First-principles data

Q: What does PBEsol give for the band of the Si-O stretch of OH bonded to Si (mixed with the motion of the slab's own bonds; the lower in wavenumber of 2 such; 2 modes per cell) at the reacting site after the step O-H* + O-HfBr3* → (O)2HfBr2* + HBr (earlier: HfBr4 binds at O-H and loses Br as HBr) on amorphous SiO2 slab bearing 4.1 OH per square nanometer of surface (lateral cell size 1.5 nm²) (remark: not checked against measurements; one small patch, and a learned potential made the glass; the product may have lower forms; rough, from few k-points)?
A: The absolute IR intensity A per cell (E ∥ surface, both directions summed) is 220 km/mol.